Formula	Symmetry	System	Theory	Remark	Result
cubic AlAs	F-43m	interstitial-type Frank partial dislocation, Burgers vector b = 1/3⟨111⟩, dislocation line ∥ ⟨110⟩, stacking fault plane (111), most stable core found, periodic dipole array, core–core distance 19 Å	DFT (r2SCAN)	not checked against measurements; the cell has little or no gap, so it may not be converged	most acute bond angle at the aluminum core 83 degrees; upper limit of the bond-angle range at the Al core 137 degrees
InN	P63mc	perfect basal screw dislocation, Burgers vector 1/3⟨11-20⟩, line along ⟨11-20⟩, core structure: shuffle set, in the middle of a six-membered ring, dipole array with cores 17 Å apart	DFT (r2SCAN)	not checked against measurements; the cell has little or no gap, so it may not be converged	lower end of the bond-angle range in the core region 90 degrees; max. bond angle in the core region 132 degrees
cubic GaP	F-43m	Lomer dislocation, Burgers vector 1/2⟨110⟩, line along ⟨110⟩, glide plane (001), core structure: 5/7 ring, dipole array with cores 19 Å apart	DFT (r2SCAN)	not checked against measurements; the crystal between the cell's cores is strongly sheared	most acute bond angle at the phosphorus core 94 degrees; upper limit of the bond-angle range at the P core 128 degrees; minimum relative change in atomic Voronoi volume at the P core, relative to bulk -10.9 %; maximum change in atomic Voronoi volume relative to bulk at the P core 18.0 %
cubic AlP	F-43m	Lomer dislocation, Burgers vector 1/2⟨110⟩, line along ⟨110⟩, glide plane (001), core structure: 5/7 ring, dipole array with cores 19 Å apart	DFT (r2SCAN)	not checked against measurements; the crystal between the cell's cores is strongly sheared	most acute bond angle at the phosphorus core 93 degrees; upper limit of the bond-angle range at the P core 128 degrees; minimum relative change in atomic Voronoi volume at the P core, relative to bulk -10.6 %; maximum change in atomic Voronoi volume relative to bulk at the P core 16.0 %